DFT results

FeSi-type GaPt, (110) surface plane, Ga termination above GaPt | r2SCAN | directionally averaged tensile surface stress: 2.4 N/m
D8₈ Mn<sub>5</sub>Si<sub>3</sub>, (10-11) surface plane, 2 Mn termination above MnSi | r2SCAN | work function: 3.94 eV
orthorhombic DyBCO, (001) surface plane, Ba termination above O and, on the other side, Cu termination above 2 O | r2SCAN | mean surface energy γ: 0.77 J m⁻² | tensile surface stress averaged over both faces and all in-plane directions: 1.6 N/m
Ca11Bi10 (I4/mmm), (001) surface, ending in Ca4Bi8 over 4 Ca | r2SCAN+rVV10 | work function: 4.21 eV
orthoenstatite-type magnesium metagermanate, Ho<sub>Mg</sub> defect, Wyckoff position 8c at (0.16, 0.12, 0.51), growth conditions giving the defect its lowest formation energy | r2SCAN with HSE06 band edges | defect formation energy of the +1 charge state for E<sub>F</sub> at the valence band edge: -2.33 eV | defect formation energy of the -1 charge state for E<sub>F</sub> at the valence band edge: 6.55 eV
Ag<sub>2</sub>W<sub>2</sub>O<sub>7</sub> (silver ditungstate) (P-1, No. 2), V<sub>O</sub> defect, 2i, frac. coords. 0.17 0.51 0.7, atomic μ fixed by the host's decomposition phases | r2SCAN with HSE06 band edges (remark: further charges may be stable) | defect formation energy of the +2 charge state for E<sub>F</sub> at the valence band edge: -0.37 eV | defect formation energy of the +1 charge state for E<sub>F</sub> at the valence band edge: 1.66 eV | defect formation energy of the 0 charge state for E<sub>F</sub> at the valence band edge: 3.46 eV
K<sub>2</sub>CoCl<sub>4</sub> (potassium tetrachlorocobaltate) (P2<sub>1</sub>/c, No. 14), (100) surface plane, K termination above Cl | r2SCAN+U+rVV10 | E<sub>SS</sub> − E<sub>V</sub> (filled surface states): 0.13 eV | directionally averaged tensile surface stress: -0.1 N/m
GeSe<sub>2</sub> (germanium diselenide) (Ibam, No. 72), (110) surface plane, Se termination above Se and 2 Ge | r2SCAN+rVV10 | outward displacement of the outermost Se atoms relative to the slab centre: 0.01 Å
X2-LSO, Zr<sub>Lu</sub> defect, Wyck. 8f, x/a = 0.14, y/b = 0.12, z/c = 0.84 | r2SCAN with HSE06 band edges | FWHM at 300 K of the luminescence from hole capture by a centre of charge 0: 0.74 eV
BiCs<sub>3</sub>O<sub>3</sub> (P2<sub>1</sub>3, No. 198), (100) surface plane, Cs<sub>2</sub>O termination above O | r2SCAN+rVV10 | E<sub>SS</sub> − E<sub>V</sub> (filled surface states): 0.22 eV | directionally averaged tensile surface stress: 0.3 N/m
SnAg<sub>2</sub>SiTe<sub>4</sub> (Fmm2, No. 42), (001) surface plane, half a plane of Ag termination above 2 Te | r2SCAN+rVV10 | mean surface energy γ: 0.30 J m⁻² | tensile surface stress averaged over both faces and all in-plane directions: 0.0 N/m
Cd<sub>3</sub>MgO<sub>4</sub> (P-43m, No. 215), Al<sub>Mg</sub> defect, growth conditions most conducive to defect formation | r2SCAN with HSE06 band edges (remark: Its formation energy is below zero at every Fermi level, so either the crystal takes up this defect in bulk, or a competing phase that would limit it isn't listed) | defect formation energy of the +1 charge state for E<sub>F</sub> at the valence band edge: -2.68 eV | defect formation energy of the 0 charge state for E<sub>F</sub> at the valence band edge: -0.89 eV
PdCuOSe (P4/nmm, No. 129), (100) surface plane, PdCuOSe termination above PdCuOSe | r2SCAN | outward displacement of the outermost Cu atoms relative to the slab centre: -1.01 Å | outward displacement of the outermost Pd atoms relative to the slab centre: -0.28 Å | outward displacement of the outermost O atoms relative to the slab centre: 0.54 Å | outward displacement of the outermost Se atoms relative to the slab centre: 0.62 Å
Mg<sub>0.75</sub>V<sub>0.25</sub>S (Fm-3m, No. 225), configurationally random alloy | r2SCAN | E<sub>f</sub>: -1.55 eV/atom
Zn<sub>3</sub>MgS<sub>4</sub> (P-43m, No. 215), S<sub>i</sub> defect, growth conditions most conducive to defect formation | r2SCAN with HSE06 band edges | defect formation energy of the +3 charge state for E<sub>F</sub> at the valence band edge: 1.38 eV | defect formation energy of the +2 charge state for E<sub>F</sub> at the valence band edge: 0.87 eV | defect formation energy of the +1 charge state for E<sub>F</sub> at the valence band edge: 1.35 eV | defect formation energy of the 0 charge state for E<sub>F</sub> at the valence band edge: 1.93 eV | defect formation energy of the -1 charge state for E<sub>F</sub> at the valence band edge: 5.24 eV | defect formation energy of the -2 charge state for E<sub>F</sub> at the valence band edge: 8.57 eV
neodymium ferroborate (NdFe3(BO3)4) (R32, No. 155), (11-23) surface, O-terminated, with a half-occupied layer of O, Nd, a half-occupied layer of B, a half-occupied layer of O, O, BO, a half-occupied layer of Fe and O beneath and, on the other side, terminated by 2 O, with B, a half-occupied layer of Fe, O, a half-occupied layer of O, Fe, a half-occupied layer of B, O, a half-occupied layer of O and O beneath | r2SCAN+U | mean surface energy γ: 1.02 J m⁻² | E<sub>SS</sub> − E<sub>V</sub> (filled surface states): 0.62 eV | energy of the lowest unoccupied surface state below the CBM: 0.57 eV | tensile surface stress averaged over both faces and all in-plane directions: 1.0 N/m
RhMgCa<sub>4</sub> (C2/c, No. 15), (001) surface plane, Mg (out of MgRh) termination above Ca | r2SCAN | work function: 2.91 eV
periclase (magnesium oxide), Sc<sub>Mg</sub>-Sc<sub>Mg</sub> | HSE06 (remark: shallow levels aren't counted) | upper limit of the stable charge-state range: 2 e | lowest stable charge state: 0 e
NiAs-type rhodium monotelluride, (10-10) surface plane, Te termination above 2 Rh | r2SCAN | outward displacement of the outermost Te atoms relative to the slab centre: -0.11 Å
spinel magnesium chromite, (110) surface plane, half a plane of O termination above half a plane of Cr, half a plane of O and MgCrO<sub>2</sub> | r2SCAN+U | outward displacement of the outermost O atoms relative to the slab centre: -0.04 Å
tetragonal double perovskite GaSr<sub>2</sub>SbO<sub>6</sub>, V<sub>O</sub> defect, on the 4e position, fractional coordinates 0, 0, 0.25 | r2SCAN with HSE06 band edges (remark: further charges may be stable) | 0–0 transition energy for hole capture starting from charge state +1: 2.37 eV | Franck–Condon shift for hole capture at charge +1: 1.24 eV | avg. phonon energy (h⁺ capture at q = +1): 49 meV | lower bound on the Huang–Rhys factor S for hole capture in charge state +1: 25.1 | classical NMP hole-capture barrier (initial charge state +1): 0.26 eV | luminescence peak if a centre of charge +1 captures a hole radiatively: 1.13 eV
SnSr<sub>2</sub> (Pnma, No. 62), (100) surface plane, Sr termination above Sr | r2SCAN | γ<sub>surf</sub>: 0.68 J m⁻²
ULi<sub>4</sub>O<sub>5</sub> (I4/m, No. 87), (101) surface plane, O termination above Li, O and U, from the bulk band edges | r2SCAN | CBM depth below vacuum: 3.30 eV
IrNb<sub>2</sub>Ta (P4<sub>2</sub>/mmc, No. 131), (100) surface plane, half a plane of Nb termination above Ta<sub>2</sub>Ir and, on the other side, half a plane of Nb termination above Nb<sub>2</sub>Ir | r2SCAN | mean surface energy γ: 2.91 J m⁻² | tensile surface stress averaged over both faces and all in-plane directions: 3.1 N/m